DFT results

compound	system	functional	remark	result
the reaction Al(C2H5)Cl* → AlCl* + C2H5* on Al/Cu-terminated η2-CuAl(001) (axes b < c < a)	-	harmonic transition-state theory on optB88-vdW//rev-vdW-DF2	the same calculation in rev-vdW-DF2 missed its lab check on barriers	log10(kf/s⁻¹) at 200 °C 6.3; log10(kf/s⁻¹) at 300 °C 7.4; log10(kf/s⁻¹) at 400 °C 8.1; log₁₀(k_−1/s⁻¹), reverse step, per site with θ = 1 for each reacting adsorbate, T = 300 °C 7.3
a 6-atom Pd cluster on monolayer 1T-PtSe2	unreacted with the surface	rev-vdW-DF2	the same calculation in r2SCAN+rVV10 missed its lab check; rests on an intact structure that is metastable against reacting with the surface	heaped or upright minus flat-lying energy difference 0.10 eV
unsupported 5-cation-layer slab model of the (111) surface of cubic fluorite CeO2 (Fm-3m)	with 5 adsorbed HF per face in a 51 Å² surface unit cell	r2SCAN+rVV10	not checked against measurements	separation of cation layers 1 and 2 (layer 1 outermost, mean of the two faces) 3.129 Å; separation of cation layers 2 and 3 (layer 1 outermost, mean of the two faces) 3.134 Å
amorphous In-Ga oxide (In:Ga = 2:1)	In atom (bonded to 6 O at 2.09 to 2.27 Å), defect-free, quenched sample 5	HSE06 on r2SCAN geometries	such values missed their lab check, which had only other elements; a learned potential made the glass	¹¹⁵In NQCC (C_Q) -88 MHz
amorphous In-Zn-O with In:Zn = 1:3	Zn atom (bonded to 4 O; 3.36 Å from the defect) at an O vacancy (charge 0; the missing O was bonded to 2 In and 1 Zn; nearest metals Zn at 1.2 Å, In at 1.9 Å, In at 2.1 Å, Zn at 3.2 Å and Zn at 3.4 Å)	LAK on r2SCAN geometries	such values missed their lab check; a learned potential made the glass	⁶⁷Zn NQCC (C_Q) 24.4 MHz
amorphous InGaZnO_x (In/Ga/Zn molar ratio 1/3/6)	Zn atom (bonded to 4 O; 3.79 Å from the defect) at an O vacancy holding two H (charge 0; as two H on metals; the missing O was bonded to 4 Zn; nearest metals Zn at 1.8 Å, Zn at 2.1 Å, Zn at 2.4 Å, Zn at 2.8 Å and Ga at 3.4 Å)	HSE06 on r2SCAN geometries	such values missed their lab check; a learned potential made the glass	⁶⁷Zn NQCC (C_Q) 17.7 MHz
β-silicon nitride	Tc_{Si}, overall spin moment 0 μB when the defect charge is -1, 1 μB when it is -2	r2SCAN meta-GGA	the carrier changes its orbital on the way; such barriers missed their lab check, and real ones can be far lower	Marcus barrier for conduction-band electron capture by the -1 charge state 0.00 eV
bare Cu(111) surface	surface Cu atom (bonded to 9 Cu, and to O of the adsorbate; 0.2 Å above the adsorbate-free surface's top heavy atom) beside intact adsorbed AlMe2(OiPr), surface coverage 0.67 nm⁻²	r2SCAN on r2SCAN+rVV10 geometries	-	Bader effective charge of copper in the ground state 0.20 e; Bader charge on Cu in the core-hole state, including the charge of the hole 0.70 e